DFT results

formula; space group; method; result; measured
orthorhombic FeGaO5Sr2; #46; PBEsol; "crystal density 5.42 g/cc; D(E_F) 0.21 per eV per atom"; -
RbSnCl3; Pnma; r2SCAN+rVV10; "crystal density 3.29 g/cc; decomposition energy (negative if stable) 33 meV/atom; cohesive energy (E_coh) 3.30 eV per atom"; -
triclinic NiO6Rb3; #2; r2SCAN+U; "crystal density 3.41 g/cc; decomposition energy (negative if stable) 31 meV/atom"; -
tetragonal AlGaRu; #129; r²SCAN; "crystal density 7.91 g/cc; cohesive energy (E_coh) 4.80 eV per atom; D(E_F) 0.07 per eV per atom"; -
monoclinic Fe3Li5O8; #5; r2SCAN+U; "crystal density 3.94 g/cc; decomposition energy (negative if stable) 17 meV/atom"; -
RbBi2F7; C2/m; r2SCAN+rVV10; "crystal density 7.24 g/cc; decomposition energy (negative if stable) 45 meV/atom; cohesive energy (E_coh) 3.94 eV per atom"; -
hexagonal vanadium monosulfide (VS); #187; PBE; "crystal density 5.20 g/cc; decomposition energy (negative if stable) 77 meV/atom; cohesive energy (E_coh) 5.12 eV per atom; D(E_F) 0.79 per eV per atom"; VS (phase not stated): density 4.89 g/cm³ (specific gravity)
CrBO3; R-3c; r2SCAN+U; "crystal density 4.24 g/cc; decomposition energy (negative if stable) -47 meV/atom"; -
orthorhombic Ce2Pt4RhSi3; #72; r²SCAN; "crystal density 11.50 g/cc; decomposition energy (negative if stable) 6 meV/atom; cohesive energy (E_coh) 6.16 eV per atom; D(E_F) 0.60 per eV per atom"; -
orthorhombic Ag3LiO2; #72; r²SCAN; "crystal density 7.18 g/cc; decomposition energy (negative if stable) -26 meV/atom; cohesive energy (E_coh) 3.31 eV per atom"; density 7.04 g/cm³
ThPb; Fm-3m; PBE; "crystal density 10.68 g/cc; decomposition energy (negative if stable) 79 meV/atom; cohesive energy (E_coh) 4.88 eV per atom; D(E_F) 0.35 per eV per atom"; ThPb (tetragonal, related to α-ThSi2, I41/amd): density 12.51 g/cm³ (X-ray density, X-ray powder diffraction)
BaCd2Sb2; P-3m1; r²SCAN; "crystal density 6.14 g/cc; decomposition energy (negative if stable) -64 meV/atom; cohesive energy (E_coh) 2.55 eV per atom"; -
Sr2MnSbO6; C2/m; r2SCAN+U; "crystal density 5.93 g/cc; decomposition energy (negative if stable) 6 meV/atom"; -
Th2NiBi2F2; P-4m2; r²SCAN; "crystal density 11.02 g/cc; decomposition energy (negative if stable) 230 meV/atom; cohesive energy (E_coh) 5.10 eV per atom; D(E_F) 0.05 per eV per atom"; -
cubic AlGaPd; #216; r²SCAN; "crystal density 6.56 g/cc; decomposition energy (negative if stable) 75 meV/atom; cohesive energy (E_coh) 4.05 eV per atom; D(E_F) 0.35 per eV per atom"; -
trigonal Fe9NbO16; #156; r2SCAN+U; "crystal density 4.94 g/cc; decomposition energy (negative if stable) 51 meV/atom"; -
hexagonal Ge2Sb2Te5; P-3m1; r2SCAN+rVV10; "crystal density 6.27 g/cc; cohesive energy (E_coh) 2.99 eV per atom; D(E_F) 0.06 per eV per atom"; density 6.35 g/cm³ (trigonal, single crystal, X-ray density)
hexagonal B12CoV5; #191; r²SCAN; "crystal density 5.34 g/cc; decomposition energy (negative if stable) 39 meV/atom; cohesive energy (E_coh) 6.33 eV per atom; D(E_F) 0.33 per eV per atom"; -
rhombohedral Cr5O12; #155; r2SCAN+U; "crystal density 2.98 g/cc; decomposition energy (negative if stable) 59 meV/atom"; -
tetragonal Ru2Si2Sr; #139; r²SCAN; "crystal density 6.26 g/cc; decomposition energy (negative if stable) 23 meV/atom; cohesive energy (E_coh) 5.48 eV per atom; D(E_F) 0.36 per eV per atom"; -
orthorhombic tungstic oxide (WO3); #62; r2SCAN+rVV10; "crystal density 7.86 g/cc; decomposition energy (negative if stable) 72 meV/atom; cohesive energy (E_coh) 6.50 eV per atom"; WO3 (P21/c): density 7.16 g/cm³ (specific gravity), cohesive energy 6.3217 eV per atom (standard enthalpy of atomisation at 298 K)
monoclinic CoFe3P2; #11; r²SCAN; "crystal density 7.30 g/cc; decomposition energy (negative if stable) 8 meV/atom; cohesive energy (E_coh) 4.62 eV per atom; D(E_F) 0.27 per eV per atom"; -
tetragonal Nb5Te4; #87; r2SCAN+rVV10; "crystal density 8.23 g/cc; decomposition energy (negative if stable) 3 meV/atom; cohesive energy (E_coh) 5.34 eV per atom; D(E_F) 0.55 per eV per atom"; -
tetragonal BaGa2Se4; #97; rev-vdW-DF2; "crystal density 4.90 g/cc; decomposition energy (negative if stable) 9 meV/atom"; BaGa2Se4 (SrAl2Se4 type, Cccm): density 4.78 g/cm³ (directly measured density)
orthorhombic rhodium oxyhydroxide (RhO(OH)); #31; r²SCAN; crystal density 6.85 g/cc; -
rhombohedral CrO3V; #148; r2SCAN+U; "crystal density 5.05 g/cc; decomposition energy (negative if stable) -3 meV/atom"; -
tetragonal Br6CuMnRb2; #128; r2SCAN+U+rVV10; "crystal density 4.44 g/cc; decomposition energy (negative if stable) 16 meV/atom"; -
orthorhombic In2PdSc; #63; r²SCAN; "crystal density 7.70 g/cc; cohesive energy (E_coh) 3.87 eV per atom; D(E_F) 0.41 per eV per atom"; -
Ca3Mn2Fe3O12; P1; r²SCAN; "crystal density 4.19 g/cc; decomposition energy (negative if stable) 68 meV/atom; cohesive energy (E_coh) 5.28 eV per atom"; -
orthorhombic As2PtRb2; #62; r²SCAN; "crystal density 5.26 g/cc; decomposition energy (negative if stable) -17 meV/atom; cohesive energy (E_coh) 3.21 eV per atom"; -
monoclinic lead lutetium tantalate (Pb2LuTaO6); #15; r²SCAN; "crystal density 10.16 g/cc; decomposition energy (negative if stable) 21 meV/atom; cohesive energy (E_coh) 6.09 eV per atom"; -
hexagonal Br3RbV; #194; r2SCAN+rVV10; "crystal density 4.28 g/cc; decomposition energy (negative if stable) -45 meV/atom; cohesive energy (E_coh) 3.65 eV per atom"; -